Calculated properties

SiO2(0001) (α-quartz) slab with a bare, siloxane-closed surface and 3.5 HF per nm² added, recoil ejection of SiF(OH) from the surface, COM kick to SiF(OH) along the outward normal, 2 Si-O bonds to slab, group's Si at depth 2.08 Å from topmost atom, A_cell = 1.44 nm², T = 0 K
functional: r2SCAN
mean d_Si-O to the surface prior to the kick: 1.61 Å
Si-O bond distance internal to the group, pre-kick: 1.61 Å
Si-F bond distance internal to the group, pre-kick: 1.60 Å
O-H bond distance internal to the group, pre-kick: 0.97 Å
Q_Bader(group) before recoil: 1.61 e
q(Si) of the kicked atom (Bader partitioning, before recoil): 3.24 e

A-lanthanum oxide, Ge-on-La substitution, charge -2, spin 1/2, about C1 symmetry, nucleus: O with 1 Ge at 1.94 Å and 3 La at 2.37 to 2.55 Å, 1.94 Å from the atom with the most spin
functional: r2SCAN on HSE06 geometries
remark: this charge is never the stable one
e²qQ/h for ¹⁷O: -2.70 MHz
Voronoi spin population of the atom: 0.073 electrons

trinickel aluminide (Pm-3m, no. 221), O atoms dispersed at random in the lattice interstices, c = 5.8/100 per lattice site, FM starting guess
functional: r2SCAN on PBEsol geometries
remark: any ferromagnetism of this host is weak, and may not be real; this functional tends to overestimate metals' moments
average local moment magnitude: 0.24 Bohr magnetons
largest local magnetic moment magnitude: 0.70 Bohr magnetons

4H-silicon carbide, defect pair of a Cl-on-C substitution and a Ga-on-Si substitution, 4H polytype, charge 0, on the Si site with 4 C at 1.89 to 1.90 Å and the C site with 4 Si at 1.88 to 1.90 Å, atom: Cl with 3 Si at 2.21 to 2.58 Å and 1 Ga at 2.35 Å, part of the defect
functional: r2SCAN
ground-state q_Bader(Cl): -0.86 e

transition state of the gas-phase addition W((CH3)3CN)2(N(CH3)2)2 + H2O → W((CH3)3CNH)((CH3)3CN)(N(CH3)2)2(OH), on the singlet surface
functional: ωB97X-D3(BJ)
H···O separation in the bond undergoing cleavage: 1.21 Å
breaking-bond H-O MBO: 0.53
W···O separation in the nascent bond: 2.38 Å
Mayer bond order (MBO) of the W–O bond being formed: 0.39
H···N separation in the nascent bond: 1.29 Å
Mayer bond order (MBO) of the H–N bond being formed: 0.40

gaseous SeH(SH), name: hydrido(sulfanyl)selenium
functional: G0W0@ωB97X-D3(BJ)//ωB97X-D3(BJ)
ionization energy of occupied level 1, counted from the highest, degenerate levels grouped: 9.6 eV
ionization energy of occupied level 2, counted from the highest, degenerate levels grouped: 10.0 eV
ionization energy of occupied level 3, counted from the highest, degenerate levels grouped: 12.2 eV
ionization energy of occupied level 4, counted from the highest, degenerate levels grouped: 13.8 eV
ionization energy of occupied level 5, counted from the highest, degenerate levels grouped: 15.0 eV

Al(CH3CH(CH2)CH3)2* dissociation to Al(CH3CH(CH2)CH3)* + CH3CH(CH2)CH3* on the mixed Al/Ru termination of RuAl(110)
functional: rev-vdW-DF2
remark: this method missed its lab check
transition-state energy relative to the adsorbed reactant: 0.16 eV

Ge on Ga's site with added H near the interface of Si3N4 on the polar faces of GaN, 3.2 Å from the Si3N4/Ga-face GaN(0001) interface (interface 1), on the GaN side
functional: HISS
remark: one site in one model; the passivant doesn't stay bonded at the defect; not checked against measurements
final-minus-initial energy of the passivation reaction, exchanging atoms with molecular H2, at E_F = E_v + E_g/2 of GaN: 0.61 eV

SiO2/4H-SiC structure (polar faces) after nitridation, Si atom (bonded to 3 O at 1.63 to 1.64 Å and 1 Si at 2.56 Å; 1.4 Å from the defect's centre; 4.1 Å into the amorphous SiO2 from the interface at the C face (000-1) of 4H-SiC) at an O vacancy (charge 0; 5.4 Å into the amorphous SiO2 from the interface at the C face (000-1) of 4H-SiC) in a stack
functional: r2SCAN ΔSCF on HSE06 geometries
remark: atoms' shifts narrowly missed their lab check; one small model of the interface; the frozen core made Si's shifts 12% too large in test molecules
Si 2p chemical shift relative to the same atom in the absence of the defect: -0.61 eV

zinc-blende CdS (F-43m), K on Cd's site
functional: HSE06
remark: not checked against measurements
lower end of the stable charge-state range: -1 e

single Al adatom on a MoSe2 monolayer
functional: HSE06//r2SCAN+rVV10
remark: the same calculation in r2SCAN+rVV10 missed its lab check on barriers
E_d (hopping, easiest direction): 0.250 eV

a-InGaZnO (In:Ga:Zn = 4:2:3), Zn atom (bonded to 4 O; to 5 O without the defect; 2.50 Å from the defect) at an O vacancy holding one H (charge -1; as H on metal; the missing O was bonded to 1 In, 1 Ga and 1 Zn; nearest metals Ga at 1.8 Å, Zn at 2.5 Å, In at 2.6 Å, Zn at 3.0 Å and In at 3.5 Å)
functional: HSE06 on r2SCAN geometries
remark: such values missed their lab check; a learned potential made the glass; it may ionize in a larger cell; metals trap two of the electrons, and in HSE06 such forms are almost never as stable as charge +1
QCC C_Q for Zn-67: 48.4 MHz

Si–O bond cleavage in SiF3-OSiH3 (a cluster model of SiO2) by H3PO4 in aqueous solution, explicit solvation by 4 further H2O, 1 mol dm⁻³ etchant, by an associative mechanism
functional: ωB97M-V/SMD//B3LYP-D4
remark: this method missed its lab check
electronic energy of the adduct (third intermediate) referenced to the infinitely separated reactants: -55.9 kJ/mol
electronic energy of the fourth saddle point (hydrogen transfer) measured from the separated-reactant limit: -42.2 kJ/mol
ΔE_elec of adduct IM4 relative to the isolated reactants: -47.5 kJ/mol
ΔE_elec(separated reactants → TS5, Si–O bond breaking): -35.6 kJ/mol
electronic energy of the product complex relative to the isolated reactants: -44.7 kJ/mol

rhombohedral lanthanum aluminate, Ni-on-Al substitution, μ_tot(q = +1) = 0 μB, μ_tot(q = 0) = 1 μB
functional: DD-r2SCAN
remark: such values missed their lab check
spectral width of the emission at T = 0 K (e⁻ capture, initial q = +1): 0.58 eV

oxidation of the Si-C linkage of SiF3-CH2SiH3 (a SiC or SiCO cluster model) by H2O2 and F⁻ anion in aqueous solution, 3 more explicit waters, c(etchant) = 1 mol/L, etchant preassembled, oxidation in multiple steps
functional: LC-ωPBE-D3(BJ)/SMD//B3LYP-D4
remark: this method missed its lab check; no saddle was found, so a constrained structure stands in for it; in ωB97M-V/SMD it lies below a neighboring minimum, so is no barrier from that side
activation free energy from the separated reactants to the first transition state (Si–F bond formation) at 25 °C: 21.1 kJ/mol

reaction 5 TiCpCl3(g) + 27/2 Si2Cl6(g) + 5/2 H2(g) → Ti5Si3(s) + 24 SiCl4(g) + 5 CpH(g)
functional: ωB97M-V with measured sublimation enthalpies and rev-vdW-DF2's formation energy of the solid
remark: this method missed its lab check
reaction enthalpy ΔH at T = 298 K: -0.79 eV

near-interfacial nitrogen vacancy in the Al2O3/GaN(0001) system, 0.9 Å from the Al2O3/N-face GaN(000-1) interface (interface 2), on the GaN side
functional: TASK
remark: one site in one model; a metastable level in HSE06; includes a wider rearrangement of the stack; the defect moves or rebonds away from this site; an unsure charge correction; the same calculation in HSE06 missed its lab check
+3/+2 trap level above the GaN valence band edge: 1.98 eV

amorphous Ga-Zn oxide (Ga:Zn = 1:1), O atom (neighbours Ga at 1.92 Å (which has 4 O), Ga at 1.92 Å (4 O), Zn at 2.04 Å (5 O), Zn at 2.08 Å (4 O)), defect-free, quenched sample 3, 1 eV broadening, energy scale calibrated to ZnO's measured peak
functional: LAK with a full core hole on r2SCAN geometries
remark: not checked against measurements; a learned potential made the glass
peak absorption cross section at the oxygen K edge (1st peak out of 2): 1.16 Mb
peak absorption cross section at the oxygen K edge (2nd peak out of 2): 1.33 Mb

the reaction AlH3(N(CH3)3)* → AlH2(N(CH3)3)* + H* on Mo(110) precovered with 2.3 acac per nm², 1.75 nm² cell, acac: acetylacetonate
functional: harmonic transition-state theory on r2SCAN+rVV10//rev-vdW-DF2
remark: the same calculation in rev-vdW-DF2 missed its lab check on clean surfaces' barriers; it may split as it lands; the layer has a lower arrangement that the search missed; may be too fast, as any rise to the separated fragments isn't counted
decadic logarithm of the forward rate coefficient in s⁻¹ at 200 °C: 13.0
decadic logarithm of the forward rate coefficient in s⁻¹ at 300 °C: 13.1
decadic logarithm of the forward rate coefficient in s⁻¹ at 400 °C: 13.1

a-InGaZnO (In:Ga:Zn = 2:3:1), O atom (bonded to 1 In, 1 Ga and 1 Zn; 3.71 Å from the defect) at an O vacancy (charge +2; the missing O was bonded to 1 In and 2 Ga; nearest metals In at 1.9 Å, Ga at 2.5 Å, Ga at 2.6 Å, Ga at 3.0 Å and Ga at 3.3 Å)
functional: HSE06 on r2SCAN geometries
remark: such values missed their lab check; a learned potential made the glass
C_Q(¹⁷O): 4.37 MHz

a shorted capacitor of wurtzite Al0.67Sc0.33N (0001) between Ti-ended TiN(111) electrodes, 8 cation planes thick, ordered alloy with zigzag chains of the rarer cation, rock-salt TiN strained to fit the film, abrupt single-domain model, with 1 N removed and 1 O added for each outermost cation at its top interface, polarized away from the top interface, planes counted from the interface that the polarization points away from
functional: r2SCAN+rVV10
remark: not checked against measurements; the electrode is strained by up to 5.6%
out-of-plane polar cation–anion displacement δ_z in cation plane 8: 0.55 Å

indium zinc oxide (amorphous, 1 In per 5 Zn), O atom (bonded to 4 Zn; 3.03 Å from the defect) at an O vacancy with one H 2.2 Å away (charge -1; as H on metal; the missing O was bonded to 4 Zn; the metals nearest to the vacant site are Zn at 1.6 Å, Zn at 1.6 Å, Zn at 1.9 Å, Zn at 2.3 Å and Zn at 3.4 Å)
functional: LAK on r2SCAN geometries
remark: such values missed their lab check; a learned potential made the glass; it may ionize in a larger cell; metals trap two of the electrons, and in HSE06 such forms are almost never as stable as charge +1
C_Q(¹⁷O): -3.13 MHz

amorphous Ga-Zn oxide (Ga:Zn = 2:1), O atom (bonded to 3 Ga; to 2 Ga without the defect; 2.96 Å from the defect) at an O vacancy holding two H (charge +2; as one H on metal and a hydroxyl; the missing O was bonded to 2 Ga and 1 Zn; nearest metals Zn at 1.7 Å, Ga at 1.8 Å, Ga at 3.1 Å, Ga at 3.3 Å and Ga at 3.3 Å)
functional: HSE06 on r2SCAN geometries
remark: such values missed their lab check; a learned potential made the glass; includes a lasting rearrangement of the glass
C_Q(¹⁷O): 5.58 MHz

an extra Mg atom in amorphous W2N, relaxed from the largest voids, mean over sites
functional: r2SCAN
remark: this method missed its lab check; a learned potential made the glass; the glass settled further at some sites; an estimate, as the glass settled further at some sites; single hops understate the barrier to diffusion
solution energy at the saddle point of the lowest-barrier hop, relative to bulk Mg: 1.56 eV

purple plague (Fm-3m, no. 225), vacancy-mediated Sn diffusion, Al-site substitutional–vacancy pair, vacancy also on the Al site
functional: RPBE on r2SCAN geometries
remark: not checked against measurements
E_b(solute–vacancy), with E_b > 0 for attraction: 0.36 eV

Ir(100) with adsorbed CH2CO
functional: r2SCAN+rVV10//rev-vdW-DF2
remark: the same calculation in rev-vdW-DF2 missed its lab check on binding energies
harmonic Gibbs free energy of adsorption at 10 Pa and 200 °C: -1.33 eV
harmonic Gibbs free energy of adsorption at 10 Pa and 300 °C: -1.04 eV
harmonic Gibbs free energy of adsorption at 10 Pa and 400 °C: -0.76 eV

trimolybdenum silicide (Pm-3n, no. 223), vacancy-mediated Nb diffusion, Mo-site substitutional–vacancy pair, vacancy also on the Mo site
functional: optB86b-vdW on r2SCAN geometries
remark: not checked against measurements
E_b(solute–vacancy), with E_b > 0 for attraction: 0.10 eV

self-supported h-BN sheet one atomic layer thick, recoil ejection of N from the surface, single recoil event of 20.66 eV, outermost N knocked outward at 0° to the surface normal, 3 N-B bonds to the substrate, 4.06 nm² supercell at 0 K
functional: r2SCAN molecular dynamics
magnetization integrated over the atomic spheres of the N at 3.23 fs: 0.00 Bohr magnetons
magnetization integrated over the atomic spheres of the N at 6.7 fs: 0.00 Bohr magnetons
magnetization integrated over the atomic spheres of the N at 10.05 fs: 0.00 Bohr magnetons
magnetization integrated over the atomic spheres of the N at 15.08 fs: 0.00 Bohr magnetons
magnetization integrated over the atomic spheres of the N at 21.88 fs: 0.02 Bohr magnetons
magnetization integrated over the atomic spheres of the N at 29.51 fs: 1.59 Bohr magnetons

thermal ALD of MoSi2 by sequential Mo(CO)6 and then Si3H8 exposures on Mo/Si-terminated tetragonal-phase MoSi2(110), doses: 10 Pa for 2 s then 100 Pa for 10 s, with 5 s purges
functional: a mean-field microkinetic model on optB88-vdW//rev-vdW-DF2 (worse than guessing on published processes)
remark: this model missed its lab check; growth from the precursor alone may be false; the model has no sink for the precursor's carbon, so any that stays limits growth; unlimited, CVD-like growth from an endless supply of gas, with solid C favoured; the amount may depend on the film's assumed reach; the precursor alone deposits more if its residues can form a compound; not yet steady
net Mo atom uptake per ALD cycle at 400 °C: 58 atoms/nm²
net Si atom uptake per ALD cycle at 400 °C: 120 atoms/nm²

Ta2N (P-31m), B migration by the interstitial mechanism, at rest B takes a site of N and pushes that atom out, in the fastest direction, within the (001) plane
functional: PBEsol + harmonic transition-state theory on rescaled r2SCAN geometries and vibrations
remark: not checked against measurements; the lowest interstitial has a host atom off its site, which may take a high barrier to reach; in the undisturbed crystal it would dissolve less, bind to vacancies more strongly and perhaps move faster; reaching this path from the most stable site may cost more
log10 of the diffusion coefficient in m²/s at 100 °C: -46.5
log10 of the diffusion coefficient in m²/s at 400 °C: -28.8
log10 of the diffusion coefficient in m²/s at 800 °C: -20.6
diffusion activation energy Q (from the slope of the Arrhenius plot at 400 °C): 2.94 eV
log10 of the diffusion pre-exponential factor D_0 (m²/s) at 400 °C: -6.8

indium gallium oxide (amorphous, 1 In per 1 Ga), O atom (bonded to 2 In and 1 Ga; to 3 In and 1 Ga without the defect; 3.07 Å from the defect) at an O vacancy (charge +2; the missing O was bonded to 3 In and 1 Ga; nearest metals In at 2.0 Å, In at 2.1 Å, Ga at 2.3 Å, In at 2.5 Å and Ga at 3.3 Å)
functional: LAK on r2SCAN geometries
remark: such values missed their lab check; a learned potential made the glass
C_Q(¹⁷O): 4.85 MHz

Li/Hf co-doped rocksalt AlN with 4.17% Li and 8.33% Hf on the cation sites, fully relaxed, single Al42Hf4Li2N48 SQS
functional: r2SCAN+rVV10
effective coordination number of Al: 5.8
average length of bonds to Al: 2.030 Å
effective coordination number of Li: 5.9
average length of bonds to Li: 2.141 Å
effective coordination number of Hf: 5.9
average length of bonds to Hf: 2.120 Å